| crystal | theory | remark | static dielectric constant |
|---|---|---|---|
| amorphous Sn56Ga23In21 oxide | r2SCAN meta-GGA | a learned potential made the glass | 13.8 |
| amorphous Al70Si14Hf9La7 oxynitride with 16% N | r2SCAN meta-GGA | a learned potential made the glass | 10.6 |
| a-Hf0.76Y0.19La0.05Ox | r2SCAN meta-GGA | a learned potential made the glass | 19.3 |
| amorphous Ge23Sb23Ga13Se41 | r2SCAN meta-GGA | a learned potential made the glass | 19.0 |